First-principles data

Within PET-OMAD-S (machine-learned potential), CsKPdBr4 (Pmmm) is found to have a formation energy per atom of -1.29 eV per atom.

Within MS2, BiSeBr (bismuth selenobromide) (Pnma) is found to have a formation energy per atom of -0.59 eV per atom.

Experimentally, Ta2O5 (phase not stated) has a formation enthalpy of -2050 kJ/mol (293 K). Within r2SCAN meta-GGA, Ta2O5 (tantalum pentoxide) (Pmmn) is found to have a formation energy per atom of -3.10 eV per atom.

LaScO3 (lanthanum scandate) (C2/m) was studied in r2SCAN meta-GGA, where its formation energy per atom equals -3.69 eV per atom.